[rev-vdW-DF2] TaMo10 (C2/m): electronic density of states near the Fermi level (within about 0.4 eV) = 0.601 states/eV per atom
[PBEsol] Cu10Sn3 (P63/m), Au substituting for Cu (site 1 of 4), 1 in 20: substitution energy = -0.14 eV